Sr2MnGe2OS6 in P-421m, P substituting for O, 1 in 4
functional: DFT-PBEsol
remark: not the ground state
substitution energy: 4.8 eV

CdThNAs in R-3m, #166, sulfur substitutional on nitrogen (S_N), 1 in 8
functional: DFT-PBEsol
substitution energy: 0.4 eV

4Hb-tantalum diselenide, tin substitutional on selenium (Sn_Se) (site 2 of 2), 1 in 24
functional: HSE06+D3(BJ)
remark: doubtful: it includes the strain energy of another functional's geometry
substitution energy: 2.3 eV

Cs2WSBr5 in I4mm, N substituting for S, 1 in 4
functional: r2SCAN+SOC
remark: doubtful: it includes the strain energy of another functional's geometry
substitution energy: 0.5 eV

Ti12NiAl3 in P4/mmm, Cd substituting for Al (site 2 of 2), 1 in 6
functional: OFR2
remark: doubtful: it includes the strain energy of another functional's geometry
substitution energy: 1.2 eV

V4O3F5 in Imm2, #44, titanium substitutional on vanadium (Ti_V) (next to 3 F and 3 O), 1 in 12
functional: DFT-r2SCAN
substitution energy: -1.4 eV

Ra2ScSbO6 in Fm-3m, Hf substituting for Sc, 1 in 4
functional: PET-MAD-S 1.6 (machine-learned potential)
substitution energy: 1.0 eV

A15 Cr3Ge, iron substitutional on germanium (Fe_Ge), 1 in 8
functional: DFT-PBEsol
substitution energy: 1.0 eV

TiZrHf2N4 in P4/mmm, #123, niobium substitutional on zirconium (Nb_Zr), 1 in 4
functional: DFT-r2SCAN
substitution energy: 1.4 eV

CrTiC2 in P6_3/mmc, #194, nitrogen substitutional on carbon (N_C), 1 in 16
functional: DFT-r2SCAN
substitution energy: -1.3 eV

Cu2Ca2Sr in P4/mbm, #127, hafnium substitutional on strontium (Hf_Sr), 1 in 6
functional: rev-vdW-DF2
remark: doubtful: it includes the strain energy of another functional's geometry
substitution energy: 0.8 eV

Ga6Te3SeS2 in Cm, #8, tin substitutional on gallium (Sn_Ga) (site 4 of 6), 1 in 18
functional: DFT (LDA)
remark: doubtful: it includes the strain energy of another functional's geometry
substitution energy: 1.1 eV

β-barium orthotitanate, calcium substitutional on barium (Ca_Ba) (8-fold site), 1 in 8
functional: DFT-PBEsol
substitution energy: 0.1 eV

CaCu3Ir4O12 in Im-3, Ag substituting for Cu, 1 in 6
functional: DFT-PBEsol
substitution energy: 1.3 eV

calcium selenite in P2_1/c, #14, hydrogen substitutional on oxygen (H_O) (site 2 of 3), 1 in 24
functional: DFT-PBEsol
substitution energy: 4.3 eV

ζ′-SnAu5, indium substitutional on tin (In_Sn), 1 in 4
functional: DFT-HSE06
remark: doubtful
substitution energy: -0.4 eV

Hg2GeTe4 in I-4, #82, gold substitutional on mercury (Au_Hg) (site 2 of 2), 1 in 10
functional: DFT-PBEsol
substitution energy: 0.5 eV

Zr3Si3N8 in R3, #146, germanium substitutional on nitrogen (Ge_N) (next to 3 Zr), 1 in 16
functional: DFT (LDA)
remark: doubtful: it includes the strain energy of another functional's geometry
substitution energy: 6.8 eV

beta-GaS in P63/mmc, Sb substituting for Ga, 1 in 16
functional: r2SCAN+rVV10
substitution energy: 2.8 eV

Ir7Rh in Fm-3m, Pt substituting for Ir (next to 10 Ir and 2 Rh), 1 in 28
functional: TM
remark: doubtful: it includes the strain energy of another functional's geometry
substitution energy: 0.1 eV

Al3W in Pmm2, #25, tantalum substitutional on tungsten (Ta_W), 1 in 8
functional: AM05
remark: doubtful: it includes the strain energy of another functional's geometry
substitution energy: -0.4 eV

Al4Ga3P2As5 in I-4m2, #119, zinc substitutional on aluminum (Zn_Al) (next to 2 As and 2 P), 1 in 8
functional: DFT-r2SCAN
substitution energy: 1.4 eV

magnesium orthovanadate in Cmce, #64, germanium substitutional on vanadium (Ge_V), 1 in 4
functional: N12
substitution energy: 4.1 eV

chalcopyrite silver gallium telluride, nickel substitutional on silver (Ni_Ag), 1 in 8
functional: DFT-HSE06
remark: doubtful: it includes the strain energy of another functional's geometry
substitution energy: -0.1 eV

ZnIrNb in P-62m, #189, magnesium substitutional on zinc (Mg_Zn), 1 in 9
functional: DFT (LDA)
remark: doubtful: it includes the strain energy of another functional's geometry
substitution energy: 0.5 eV

chalcopyrite cadmium tin arsenide in I-42d, #122, ruthenium substitutional on cadmium (Ru_Cd), 1 in 8
functional: DFT-PBEsol
remark: doubtful
substitution energy: 1.1 eV

Ag5Zr in P4/mmm, #123, cadmium substitutional on silver (Cd_Ag) (site 3 of 3), 1 in 20
functional: DFT-r2SCAN
substitution energy: -0.2 eV

Sr2ScPd7P3 in I-4m2, Ba substituting for Sr, 1 in 4
functional: DFT-PBEsol
substitution energy: 0.5 eV

Pt5NiAs in Pmmm, Zn substituting for As, 1 in 4
functional: DFT-HSE06
remark: doubtful: the run may have ended in a false, metastable or unconverged electronic or spin state
substitution energy: 0.2 eV

Cu3AsS4 in P-43m, #215, indium substitutional on copper (In_Cu), 1 in 12
functional: DFT-HSE06
substitution energy: 0.5 eV

Cs2GeAs2 in Ibam, S substituting for As, 1 in 12
functional: r2SCAN+rVV10
remark: doubtful: it includes the strain energy of another functional's geometry
substitution energy: -0.6 eV

Mn6FeGaN2 in Fm-3m, O substituting for N, 1 in 8
functional: DFT-PBEsol
substitution energy: -0.1 eV